| Compound | Theory | Result |
|---|---|---|
| TlInTe$_2$(110) [I4/mcm] on Tl$_2$O(0001) [R$\bar{3}$m] | r2SCAN+rVV10 with HSE06 band edges | barrier height for holes going from TlInTe$_2$ to Tl$_2$O 0.619 eV; barrier height for electrons going from Tl$_2$O to TlInTe$_2$ 0.568 eV |
| VN(100) [Fm$\bar{3}$m] deposited on LaTe(100) [Fm$\bar{3}$m] | r2SCAN+rVV10 | work of separation 1.38 J/m^2; minimum distance across the interface d$_{min}$ 2.57 Å; contact potential V$_c$ 0.964 eV |